At the r2SCAN+rVV10 level, an isolated slab with 5 metal-atom layers built from bulk non-polar Pbcn HfO2 in the (111) orientation (4.9 × 5.7 × 5.2 Å cell setting, -3% equibiaxial strain, adsorbate-free) (remark: not checked against measurements; it may have no barrier to the lower form; only metastable) shows a surface stress along the cell's 6.93 Å edge (positive if tensile) of 7.86 N/m, a surface stress perpendicular to the cell's 6.93 Å edge (positive if tensile) of 8.98 N/m and a magnitude of the shear surface stress along the cell's 6.93 Å edge of 2.54 N/m.